| Compound | Symmetry | observed | Functional | Result |
|---|---|---|---|---|
| C15 LuRh₂ | - | - | r2SCAN | crystal density 12.41 g cm⁻³; energy above the lowest-energy combination of other phases -55 meV atom⁻¹; energy of cohesion 5.86 eV atom⁻¹; density of states at the Fermi level 0.51 per eV per atom |
| monoclinic PbGeS₃ | Cc, No. 9 | PbGeS3 (monoclinic, P21/c): density 5.05 g/cm³ | r2SCAN | crystal density 4.50 g cm⁻³; energy above the lowest-energy combination of other phases 42 meV atom⁻¹; energy of cohesion 3.61 eV atom⁻¹ |
| orthorhombic MoRuSi | Pnma, No. 62 | - | r2SCAN | crystal density 8.94 g cm⁻³; energy of cohesion 5.93 eV atom⁻¹; density of states at the Fermi level 0.50 per eV per atom |
| hexagonal BaHg₂ | P6/mmm, No. 191 | - | r2SCAN | crystal density 9.24 g cm⁻³; energy above the lowest-energy combination of other phases -47 meV atom⁻¹; energy of cohesion 1.57 eV atom⁻¹; density of states at the Fermi level 0.83 per eV per atom |